DFT results

r2SCAN+rVV10 shifted to the HSE06 gap run on Ca4AsTe2Br (space group P2/m) finished: calculated optical absorption onset relative to Eg = 0.20 eV, direct absorption onset at α = 10 μm⁻¹ = 2.97 eV, α_direct at λ = 589 nm = 1.3 per μm, theoretical maximum power conversion efficiency of a 0.5 μm thick solar cell from direct absorption = 22.1 %
r2SCAN shifted to the HSE06 gap run on holmium aluminum carbide (HoAl3C3) (space group P63/mmc) (remark: 4f levels left out) finished: calculated optical absorption onset relative to Eg = 1.18 eV, direct absorption onset at α = 10 μm⁻¹ = 2.07 eV, α_direct at λ = 589 nm = 13 per μm, theoretical maximum power conversion efficiency of a 0.5 μm thick solar cell from direct absorption = 5.3 %
r2SCAN shifted to the HSE06 gap run on CuAl2AsSe2 (space group I-4m2) finished: calculated optical absorption onset relative to Eg = 0.12 eV, direct absorption onset at α = 10 μm⁻¹ = 3.38 eV, α_direct at λ = 589 nm = 1.3 per μm, theoretical maximum power conversion efficiency of a 0.5 μm thick solar cell from direct absorption = 19.9 %
r2SCAN shifted to the HSE06 gap run on Rb2CuBrF6 (space group I4/mmm) finished: calculated optical absorption onset relative to Eg = 0.02 eV, direct absorption onset at α = 10 μm⁻¹ = 1.95 eV, theoretical maximum power conversion efficiency of a 0.5 μm thick solar cell from direct absorption = 21.7 %
r2SCAN+rVV10 shifted to the HSE06 gap run on Tl2PtBr2Cl4 (space group I4/mmm) finished: calculated optical absorption onset relative to Eg = 0.95 eV, direct absorption onset at α = 10 μm⁻¹ = 3.35 eV, α_direct at λ = 589 nm = 0.00 per μm, theoretical maximum power conversion efficiency of a 0.5 μm thick solar cell from direct absorption = 6.4 %
r2SCAN+rVV10 shifted to the HSE06 gap run on copper titanium selenide (Cu2TiSe3) (space group P21/m) finished: calculated optical absorption onset relative to Eg = 0.05 eV, direct absorption onset at α = 10 μm⁻¹ = 1.41 eV, α_direct at λ = 589 nm = 16 per μm, theoretical maximum power conversion efficiency of a 0.5 μm thick solar cell from direct absorption = 28.5 %
r2SCAN shifted to the HSE06 gap run on strontium cadmium oxide (SrCd3O4) (space group Cmmm) finished: calculated optical absorption onset relative to Eg = 0.78 eV, direct absorption onset at α = 10 μm⁻¹ = 3.28 eV, α_direct at λ = 589 nm = 0.48 per μm, theoretical maximum power conversion efficiency of a 0.5 μm thick solar cell from direct absorption = 11.4 %
r2SCAN shifted to the HSE06 gap run on Na2PuGeS4 (space group P2/m) finished: calculated optical absorption onset relative to Eg = 0.11 eV, direct absorption onset at α = 10 μm⁻¹ = 1.27 eV, α_direct at λ = 589 nm = 5.8 per μm, theoretical maximum power conversion efficiency of a 0.5 μm thick solar cell from direct absorption = 27.4 %
r2SCAN+rVV10 shifted to the HSE06 gap run on Na3Ac2NpTe6 (space group C2/m) finished: calculated optical absorption onset relative to Eg = 0.28 eV, direct absorption onset at α = 10 μm⁻¹ = 3.23 eV, α_direct at λ = 589 nm = 0.00 per μm, theoretical maximum power conversion efficiency of a 0.5 μm thick solar cell from direct absorption = 14.9 %
r2SCAN+rVV10 shifted to the HSE06 gap run on W3Se2S4 (space group P3m1) finished: calculated optical absorption onset relative to Eg = 0.68 eV, direct absorption onset at α = 10 μm⁻¹ = 2.35 eV, α_direct at λ = 589 nm = 4.4 per μm, theoretical maximum power conversion efficiency of a 0.5 μm thick solar cell from direct absorption = 13.9 %
r2SCAN shifted to the HSE06 gap + spin-orbit coupling run on strontium calcium bismuth nitride (SrCa2BiN) (space group P4/mmm) finished: calculated optical absorption onset relative to Eg = 0.08 eV, direct absorption onset at α = 10 μm⁻¹ = 1.95 eV, α_direct at λ = 589 nm = 13 per μm, theoretical maximum power conversion efficiency of a 0.5 μm thick solar cell from direct absorption = 15.2 %
r2SCAN shifted to the HSE06 gap + spin-orbit coupling run on barium bismuth tin sulfide (BaBi2SnS6) (space group R3) finished: calculated optical absorption onset relative to Eg = 0.23 eV, direct absorption onset at α = 10 μm⁻¹ = 1.78 eV, α_direct at λ = 589 nm = 22 per μm, theoretical maximum power conversion efficiency of a 0.5 μm thick solar cell from direct absorption = 25.9 %
r2SCAN shifted to the HSE06 gap run on Bi4MgO8 (space group P1) finished: calculated optical absorption onset relative to Eg = 0.06 eV, direct absorption onset at α = 10 μm⁻¹ = 2.51 eV, α_direct at λ = 589 nm = 0.00 per μm, theoretical maximum power conversion efficiency of a 0.5 μm thick solar cell from direct absorption = 18.6 %
r2SCAN shifted to the HSE06 gap run on FrSeF6 (space group R-3m) finished: calculated optical absorption onset relative to Eg = 0.14 eV, direct absorption onset at α = 10 μm⁻¹ = 1.92 eV, α_direct at λ = 589 nm = 0.00 per μm, theoretical maximum power conversion efficiency of a 0.5 μm thick solar cell from direct absorption = 3.0 %
r2SCAN shifted to the HSE06 gap run on sodium lead neptunium oxide (NaPb2NpO6) (space group P21/c) finished: calculated optical absorption onset relative to Eg = 0.07 eV, direct absorption onset at α = 10 μm⁻¹ = 3.59 eV, α_direct at λ = 589 nm = 0.00 per μm, theoretical maximum power conversion efficiency of a 0.5 μm thick solar cell from direct absorption = 11.8 %
r2SCAN+rVV10 shifted to the HSE06 gap run on C14H8Cl2N2O4 (space group P-1) finished: calculated optical absorption onset relative to Eg = 0.11 eV, direct absorption onset at α = 10 μm⁻¹ = 2.46 eV, α_direct at λ = 589 nm = 0.00 per μm, theoretical maximum power conversion efficiency of a 0.5 μm thick solar cell from direct absorption = 11.8 %